Calculated properties

formula & space group & method & aggregate Young's modulus Y (VRH) [GPa] & C11 [GPa] & C12 [GPa] & C33 [GPa] \\
\hline
Rb2MgH4 & I4/mmm & AM05 & 40.56 & 45.52 & 13.15 & 35.91 \\